Computed values

[r²SCAN] Sr2Pt(OH)8 (P21/c): rms displacement at 298 K (Sr, a) = 0.094 Å, rms displacement at 298 K (Sr, b) = 0.096 Å, rms displacement at 298 K (Sr, c) = 0.090 Å, rms displacement at 298 K (Pt, a) = 0.075 Å, rms displacement at 298 K (Pt, b) = 0.074 Å, rms displacement at 298 K (Pt, c) = 0.075 Å
[r2SCAN+rVV10] Ca2ZnSbAs (P21/m): rms displacement at 298 K (Ca, a) = 0.136 Å, rms displacement at 298 K (Ca, b) = 0.109 Å, rms displacement at 298 K (Ca, c) = 0.120 Å, rms displacement at 298 K (Zn, a) = 0.115 Å, rms displacement at 298 K (Zn, b) = 0.117 Å, rms displacement at 298 K (Zn, c) = 0.145 Å
[r²SCAN] calcium lanthanum tantalum oxide (Ca₂LaTaO₆) (Pc, no. 7): rms displacement at 298 K (Ta, a) = 0.061 Å, rms displacement at 298 K (Ta, b) = 0.060 Å, rms displacement at 298 K (Ta, c) = 0.062 Å, rms displacement at 298 K (O, a) = 0.092 Å, rms displacement at 298 K (O, b) = 0.091 Å, rms displacement at 298 K (O, c) = 0.099 Å
[r²SCAN] Ca2Ge3O8 (C2/m): rms displacement at 298 K (O, a) = 0.073 Å, rms displacement at 298 K (O, b) = 0.076 Å, rms displacement at 298 K (O, c) = 0.072 Å